Calculated properties

compound; symmetry; case; theory; no. of unpaired e⁻ (charge +1); no. of unpaired e⁻ (charge 0); no. of unpaired e⁻ (charge -1); no. of unpaired e⁻ (charge -2); V local moment for q = 0 (PAW sphere) [μB]; V local moment for q = -1 (PAW sphere) [μB]
Si2CN4; Aea2; vanadium (V, which isn't a vacancy) on Si's site; DFT-r2SCAN; 0.0; 1; 2; 3; 0.97; 1.79